DFT results

cubic yttrium oxide (Ia-3, cubic), N on the O site (N(O)), C1-symmetric defect with net charge +2 by PBEsol at r²SCAN's lattice → N-O bond distance at the defect site 1.381 Å